{"formula": "TiN(100)/Fe₃Al₂Si₄(001) interface", "xc": "r²SCAN+rVV10", "work of separation per unit area [J/m²]": 2.81, "d_min (film–substrate) [Å]": 1.89, "CPD [eV]": -1.18}
{"formula": "2D heterostructure MoSe₂/PtTeS", "xc": "r²SCAN+rVV10 with HSE06 band edges", "remark": "this method failed a lab check: barrier for holes", "valence band offset (PtTeS relative to MoSe₂) [eV]": -0.697}
{"formula": "Y₂BiO₂(101)/Ti₃Se₄(101̄0) interface", "xc": "r²SCAN+rVV10", "d_min (film–substrate) [Å]": 1.93, "CPD [eV]": -0.951}
{"formula": "I4/mmm SrO2(001) on P63mc CdS(11-20)", "xc": "r²SCAN+rVV10 with HSE06 band edges", "valence band offset (SrO₂ relative to CdS) [eV]": 0.0992, "conduction band offset (SrO₂ relative to CdS) [eV]": 2.61}
{"formula": "orthorhombic YNi₂Al₅", "sg": "No. 71", "xc": "r2SCAN", "bulk elastic modulus [GPa]": 110}
{"formula": "GaAs(100)/RbN₃(112) interface", "xc": "r²SCAN+rVV10", "work of separation per unit area [J/m²]": 0.492, "d_min (film–substrate) [Å]": 2.15, "interfacial dipole [eV]": 2.25}
{"formula": "Fdd2 Ag2O3(010) on R-3m CdCN2(01-12)", "xc": "r²SCAN+rVV10", "work of separation per unit area [J/m²]": 1.68, "d_min (film–substrate) [Å]": 2.13, "interfacial dipole [eV]": 0.790}
{"formula": "Al(110)/rhombohedral BaTiO₃(112̄0) interface", "xc": "r²SCAN+rVV10", "remark": "this method failed a lab check: work of separation", "work of separation per unit area [J/m²]": 1.64}
{"formula": "Ca(100)/LaMg₃(100) interface", "xc": "r²SCAN+rVV10", "work of separation per unit area [J/m²]": 1.18, "d_min (film–substrate) [Å]": 3.24, "CPD [eV]": -0.539}
{"formula": "Cmc21 Si2N2O(010) on R-3c TeO3(0001), fit 3", "xc": "r²SCAN+rVV10", "work of separation per unit area [J/m²]": 2.91, "d_min (film–substrate) [Å]": 1.41, "interfacial dipole [eV]": -1.27}
{"formula": "InGaN₂(110) [wurtzite (10-10)]/WSe₂(0001) interface, fit 2", "xc": "r²SCAN+rVV10", "work of separation per unit area [J/m²]": 0.587, "d_min (film–substrate) [Å]": 2.82, "interfacial dipole [eV]": 0.538}
{"formula": "Cd/AlSb(110) stack", "xc": "r2SCAN", "interfacial energy per unit area (γ_int) [J/m²]": 0.505}
{"formula": "I41/amd Sn(100) on Pm-3m CsAu(110)", "xc": "r²SCAN+rVV10", "remark": "this method failed a lab check: work of separation", "work of separation per unit area [J/m²]": 0.623}
{"formula": "tetragonal NbMn₂Ni₉", "sg": "No. 123", "xc": "r2SCAN", "shear modulus G [GPa]": 100, "Young modulus [GPa]": 256}
{"formula": "P63/mmc Li3P(0001) on R-3m RbTbSe2(0001)", "xc": "r²SCAN+rVV10 with HSE06 band edges", "remark": "4f levels left out", "valence band offset (Li₃P relative to RbTbSe₂) [eV]": 1.71, "conduction band offset (Li₃P relative to RbTbSe₂) [eV]": 0.460}
{"formula": "WB(001) contact to SiC₂N₄(100), fit 2", "xc": "r²SCAN+rVV10 with HSE06 band edges", "remark": "this method failed a lab check: a barrier's change between two metals on one substrate", "Schottky barrier Φ_n [eV]": 3.83, "Schottky barrier Φ_p [eV]": 1.73}
{"formula": "TiSe₂(0001)/PbSe(100) interface", "xc": "r²SCAN+rVV10", "remark": "this method failed a lab check: work of separation", "work of separation per unit area [J/m²]": 0.421}
{"formula": "Ag(111)/cubic ZnS(111)A interface", "xc": "r²SCAN+rVV10", "d_min (film–substrate) [Å]": 2.45, "interfacial dipole [eV]": -0.485}
{"formula": "Ti₃Al(0001)/TaS₂(0001) interface", "xc": "r²SCAN+rVV10", "work of separation per unit area [J/m²]": 3.02, "d_min (film–substrate) [Å]": 2.31, "CPD [eV]": -1.77}
{"formula": "antimonene on ZnPS3", "xc": "r²SCAN+rVV10 with HSE06 band edges", "remark": "this method failed a lab check: barrier for holes", "valence band offset (ZnPS₃ relative to antimonene) [eV]": -1.93}
{"formula": "Y2FeC2", "sg": "C2/m", "xc": "r2SCAN", "mean atomic volume [Å³/atom]": 16.0}
{"formula": "YSb(100) contact to NaO(101̄0)", "xc": "r²SCAN+rVV10 with HSE06 band edges", "remark": "this method failed a lab check: a barrier's change between two metals on one substrate", "Schottky barrier Φ_n [eV]": 1.34, "Schottky barrier Φ_p [eV]": 2.63}
{"formula": "P21/m MoTe2(001) on P63/mmc YSF(0001)", "xc": "r²SCAN+rVV10", "remark": "this method failed a lab check: work of separation", "work of separation per unit area [J/m²]": 0.251}
{"formula": "Rh(111) on La2SiO5(−101) (X1 oxyorthosilicate structure)", "xc": "r²SCAN+rVV10", "separation between the metal and substrate slabs [Å]": 2.00}